Computed values

SrMn(CO3)2 in P-31c by r²SCAN+U → mean atomic volume 12.2 Å^3/atom